| formula | symmetry | case | theory | remark | result |
|---|---|---|---|---|---|
| the aqueous cleavage of the Si-N bond of Si(NH2)2(OH)-N(SiH3)2 (a cluster model of silicon nitride) by H2F3⁻ | - | 3 further explicit waters, etchant at 1 mol/L, associative path | r2SCAN-D4/SMD//B3LYP-D4 | this method missed its lab check | G(reactant complex) − G(separated reactants) at 25 °C -11.6 kJ/mol; activation free energy ΔG‡ from the isolated reactants to TS1 at 25 °C (H transfer with formation of the Si-F bond) 22.8 kJ/mol; ΔG of the first intermediate (adduct) vs. separated reactants at 25 °C -33.6 kJ/mol; Gibbs free energy of TS2 (2 H transfers) relative to the separated reactants at 25 °C -22.0 kJ/mol; G(INT2, adduct) − G(separated reactants) at 25 °C -45.5 kJ/mol; ΔG(INT3, adduct) vs. separated reactants at 25 °C -91.7 kJ/mol |
| the aqueous equilibrium [B(C2H4NO2)(OH)2] + C2H5NO2 ⇌ [B(C2H4NO2)(C2H5NO2)(OH)2] | - | ligand, in any protonation state: glycinate | ωB97M-V/SMD//B3LYP-D4 with 12 explicit outer waters | not checked against measurements, and ωB97M-V/SMD's mean absolute error on binding constants is 2.5 log units | decimal logarithm of the equilibrium constant K at 25 °C -1.8; standard reaction Gibbs energy at 25 °C 10.1 kJ/mol |
| bilayer of α-In2Se3-type Ga2S3 (fourfold side down) on α-In2Se3-type Ga2S3 (fourfold side up) sliding from AcBbA BaAcB to AcBbA CbBaC stacking | - | stacking listed bottom to top, anions in uppercase | rev-vdW-DF2 | not checked against measurements; this method probably binds layers somewhat too strongly | interlayer binding energy (in AcBbA CbBaC stacking) 16.02 meV/Å² |
| I-transfer step from adsorbed CH3CH2I to the Pt(111) surface, CH3CH2I* → C2H5* + I* | - | - | harmonic transition-state theory on r2SCAN+rVV10//rev-vdW-DF2 | the same calculation in rev-vdW-DF2 missed its lab check on barriers; further bonds break past the saddle | decadic logarithm of the forward rate coefficient in s⁻¹ at 200 °C 11.1; decadic logarithm of the forward rate coefficient in s⁻¹ at 300 °C 11.3; decadic logarithm of the forward rate coefficient in s⁻¹ at 400 °C 11.5; log10 k_b (s⁻¹ per site, unit coverages) at 300 °C -0.7; log10 of the reactive sticking coefficient at 300 °C 0.0 |
| unpassivated Ge(100) reconstructed into asymmetric dimers with p(2×2) periodicity | - | band of the skeletal bend at N bonded to two C, Ge and Hf (mixed with the Ge-N stretch of N bonded to two C, Ge and Hf; skeletal bend at Hf bonded to two Ge and three N; one mode per cell) at the reacting site after the step Hf(NMe2)4 → Hf(NMe2)3* + NMe2*, lateral cell size 1.3 nm² | rev-vdW-DF2 | the product may have lower forms | harmonic frequency 433 1/cm |
| SiH4 on acac-precovered Mo(321) (1.8 acac/nm²) | - | 1.67 nm² cell, acac: acetylacetonate | rev-vdW-DF2 | an adsorbed state may be short-lived; it may split as it lands; the layer has a lower arrangement that the search missed | minimum bond length from adsorbed-species silicon to surface molybdenum 2.57 Å; minimum bond length from adsorbed-species hydrogen to surface molybdenum 1.80 Å; r_max(Si–H), adsorbate-internal bonds 1.86 Å |
| Fe(110) carrying one adatom | - | reaction Fe* + 2 CH3COOH(g) → Fe(CH3COO)2(g) + H2(g) at the added Fe atom (originally bonded to 4 Fe), lateral cell area of 1.44 nm² | r2SCAN+rVV10 | not checked against measurements; its electronic state is in doubt | overall reaction energy per atom removed 0.32 eV |
| OH⁻-mediated aqueous cleavage, with N(CH3)4⁺, of the Si-Si bond of SiH2-Si on a cage edge, in a ten-atom silicon cluster model capped with H mimicking a (100) face | - | associative reaction path, 1 M etchant as a preformed complex, 3 added explicit waters | ωB97M-V/C-PCM//B3LYP-D4 | this method missed its lab check | activation free energy at 25 °C (largest rise from the reactants or any earlier minimum) 35.0 kJ/mol; log10 of the Eyring rate constant per bond (s⁻¹) at 25 °C and 1 M preassociated etchant 6.7 |
| Ni(CO)4 adsorbed on Al/Ni-terminated NiAl(110) precovered with 2.1 C2H5 per nm² | - | 0.94 nm² cell | RPBE//rev-vdW-DF2 | the same calculation in rev-vdW-DF2 missed its lab check on clean surfaces; an adsorbed state may be short-lived | adsorption energy relative to that on the clean surface (positive = destabilized) 0.49 eV |
| adsorbate-free amorphous Al2O3 | - | one impact of a neutral 25 eV Ar atom, impacting along the normal, with in-plane distances of 0.83 Å from O (1.5 Å below the surface top) and 1.21 Å from Al (1.9 Å below the surface top), at 0 K | r2SCAN+rVV10 on r2SCAN geometries | not checked against measurements; one trajectory, not a mean; a learned potential made the glass | reaction energy for initial slab + free projectile → relaxed slab + outgoing species at rest 1.29 eV |
| gaseous Co(NH2)(iPr-amd) | - | name: amido(N,N'-diisopropylacetamidinato)cobalt | binary-encounter-Bethe (BEB) theory on Hartree-Fock orbitals with an ωB97M-V threshold | not checked against measurements; its ionization threshold is unsure | total EI cross section (50 eV) 26.7 Å²; total EI cross section (70 eV) 28.9 Å²; total EI cross section (100 eV) 28.8 Å²; total EI cross section (200 eV) 23.7 Å²; total EI cross section (500 eV) 14.4 Å²; total EI cross section (1000 eV) 8.85 Å² |
| F at an interstitial site in amorphous In-Ga-Zn oxide (In:Ga:Zn = 1:1:2 at. ratio) | - | at a site where it rests at charge -1 as a fluoride ion, with F bonded to In at 2.14 Å, In at 2.22 Å, In at 2.36 Å, Zn at 2.42 Å, Fermi level at the conduction band minimum, against ½F2 | HSE06 (relaxed in HSE06) | a learned potential made the glass; not checked against measurements; one site in one model | formation energy of the defect in the -1 charge state -2.67 eV |
| aqueous oxidation of the Si-H bond of SiH(CH3)2-H (a cluster model of hydrogen-rich SiC or SiCO) by peracetic acid | - | microsolvated by 3 additional waters, 1 mol/L etchant, concerted oxidation | PBE0-D3(BJ)/SMD//B3LYP-D4 | this method missed its lab check | G(reactant complex) − G(separated reactants) at 25 °C 22.3 kJ/mol; activation free energy ΔG‡ with respect to the isolated reactants for Si–H/O–O cleavage and Si–O/H–O formation with 2 H transferred at 25 °C 106.9 kJ/mol; Gibbs free energy change from the separated reactants to the product complex at 25 °C -412.4 kJ/mol |
| α-quartz silicon dioxide | P3_221 | nearest-neighbor Sn_Si–Mg_Si pair, charge -1, spin 1/2, about C1 symmetry, nucleus: Mg with 4 O at 1.82 to 2.01 Å, part of the defect, 2.01 Å from the atom with the most spin | PBEsol on HSE06 geometries | HSE06, which gave the structure, may spread the hole too far | ²⁵Mg nuclear quadrupole coupling constant 20.5 MHz; integrated spin magnetization in the atom's Voronoi volume -0.006 electrons |
| interstitial Co in amorphous Ge2As3Se5 | - | q = -1, E_F = E_g/2 above the VBM, average of the lowest-energy sites of all cells | HSE06 on r2SCAN geometries | not checked against measurements; a learned potential made the glass; the guest binds to a flaw of the glass in some cells | solution energy (atomic Co reference) -3.25 eV |
| amorphous multicomponent oxide with In, Ga and Zn cations in a mole ratio of 5:1:6 | - | In atom (bonded to 6 O; 2.82 Å from the defect) at interstitial H (charge +1; as a hydroxyl; nearest metals Zn at 2.2 Å, In at 2.5 Å, Zn at 2.5 Å, In at 2.5 Å and In at 2.6 Å) | r2SCAN meta-GGA | such values missed their lab check, which had only other elements; a learned potential made the glass | nuclear quadrupole interaction constant C_Q(¹¹⁵In) -121 MHz; EFG tensor asymmetry 0.45 |